Simulation summary

DD-PBE0 + transition-state theory with r2SCAN prefactors gives amorphous indium gallium zinc oxide (In:Ga:Zn = 2:1:2 in atomic ratio) with interstitial hydrogen (remark: a learned potential made the glass; the activation energy is too high, to judge by measurements) a standard deviation over samples of the activation energy of the defect's diffusivity at charge +1, 100 to 400 °C of 0.18 eV. HSE06 (relaxed in HSE06) + transition-state theory with r2SCAN prefactors gives amorphous indium tin zinc oxide (In:Sn:Zn = 1:1:1 in atomic ratio) with interstitial hydrogen (remark: a learned potential made the glass; the activation energy is too high, to judge by measurements on In-Ga-Zn oxides) a standard deviation over samples of the activation energy of the defect's diffusivity at charge +1, 100 to 400 °C of 0.14 eV.